Calculated properties

With r2SCAN meta-GGA, we obtain for an oxygen interstitial (O_i) in rhodium monosilicide in Pnma, orthorhombic (energetically preferred site, O with 3 Si and 1 Rh neighbors) a shortest O-Si distance of 1.73 Å, a shortest O-Rh distance of 2.04 Å and a distance of O from the nearest ideal Si site of 1.21 Å.

Calculations on O bound to the Ir vacancy in iridium monosilicide in Pnma, orthorhombic (O adjacent to 2 Si and 1 Ir) with r2SCAN meta-GGA yield a shortest O-Si distance of 1.74 Å, a shortest O-Ir distance of 2.13 Å and a distance of O from the nearest ideal Ir site (a vacated one) of 1.16 Å.

With r2SCAN meta-GGA, we obtain for oxygen interstitial migration in cobalt monosilicide in P2_13, cubic (highest-energy TS for 3D migration, O coordination: 2 Si + 1 Co) a shortest O-Si distance of 1.65 Å, a shortest O-Co distance of 1.82 Å, a distance of O from the nearest ideal Si site of 1.24 Å and a length of O's hop of 1.03 Å.

With r2SCAN meta-GGA, we obtain for oxygen incorporated interstitially at the boundary between (131) twins in the C54 phase of TiSi2 (solute coverage 2.74 nm⁻², axes a < b < c) a shortest O-Si distance of 1.78 Å, a shortest O-Ti distance of 2.07 Å, a Bader charge of the O solute of -1.70 e and an expansion normal to the boundary, relative to the clean one of 0.15 Å.

With r2SCAN meta-GGA, we obtain for interstitial O in RuSi in Pm-3m (another low site, O next to 2 Si and 2 Ru, 1.60 Å from the nearest ideal Si site) a shortest O-Si distance of 1.76 Å and a shortest O-Ru distance of 2.02 Å.